Task: estimate the rev-vdW-DF2 result for CCC adsorbed on Ni(111).
Answer: nearest surface Ni distance from adsorbate C 1.83 Å and C–C bond length in the adsorbate 1.35 Å

Task: estimate the rev-vdW-DF2 result for CpH adsorbed on Ni-terminated δ-Ni2Si(100) (axes b < a < c).
Answer: nearest surface Ni distance from adsorbate C 2.08 Å and longest C-C bond length in the adsorbate 1.52 Å